r2SCAN gives GeBi2S2Te2 [Pmm2] (at 2 GPa) a calculated VBM–CBM gap of 0.00 eV.

LDA (VWN) gives tetragonal Bi$_{2}$GeLa [P4/mmm] (remark: doubtful) a density of electronic states g(E) within roughly 0.2 eV on either side of the Fermi level of 0.686 states/eV per atom and a ⟨v$_{F}$⟩ of 6.313 10⁵ m/s.

PBEsol gives cubic Cu$_{3}$Nb [Fm$\bar{3}$m] a volume of 13.0 A^3/atom.

r2SCAN predicts that MAX-phase InNZr$_{2}$ (-0.8% biaxial strain in the (0001) plane) has a volume of 17.3 A^3/atom.

SCAN+rVV10 predicts that TlNiGaF6 [P312] has an E$_{f}$ of -2.51 eV per atom.

HSE06 gives orthorhombic PbPt$_{6}$Ta [Amm2] (+1% biaxial strain in the (100) plane, other dimensions held) a calculated VBM–CBM gap of 0.00 eV.

HSE06 predicts that tetragonal MgS$_{2}$Zn [P$\bar{4}$m2] (+1.5% biaxial strain in the (001) plane) has a minimum optical phonon frequency ω$_{min}$ at the Γ point (imaginary modes negative) of 113.9 cm-1.

PET-MAD-S 1.6+D3(BJ) (machine-learned potential) gives orthorhombic Hg$_{2}$Te$_{3}$Zn [Cmc2$_{1}$] a volume of 32.3 A^3/atom.

BEEF-vdW gives Co2PtAl4 [C2/m] (R-3m order with 100% unlike pairs) a calculated VBM–CBM gap of 0.00 eV.

PBEsol gives VTaMoIr [F-43m] a minimum optical phonon frequency ω$_{min}$ at the Γ point (imaginary modes negative) of 137.3 cm-1.

HSE06 predicts that TiNbSi2As2 [P4mm] has an E$_{f}$ of -0.71 eV per atom.

PBEsol predicts that Ba2BiBr [R-3m] (-3% biaxial strain in the (0001) plane) has a strain energy of 9.183 meV/atom and a half-trace of the in-plane stress tensor (compression negative) of -1.184 GPa.

HSE06 gives monoclinic AlLaSe$_{2}$ [Cm] (at 6 GPa) a longest Al bond length in the first coordination shell of 2.579 Å and a ΔV/V$_{0}$ of -8.209 %.

BEEF-vdW predicts that RuPd3Ni2Si3 [Amm2] has a volume of 13.4 A^3/atom.

r2SCAN+D3(BJ) predicts that rhombohedral P (-3% biaxial strain in the (0001) plane, other dimensions held) has a density of electronic states g(E) within roughly 0.2 eV on either side of the Fermi level of 0.188 states/eV per atom, a ⟨v$_{F}$⟩ of 7.427 10⁵ m/s, a strain energy of 23.88 meV/atom and a half-trace of the in-plane stress tensor (compression negative) of -8.664 GPa.

rVV10 predicts that monoclinic C$_{7}$H$_{4}$F$_{2}$Se [P2$_{1}$/m] (remark: doubtful) has a conduction-band effective mass of 1.50 m_e.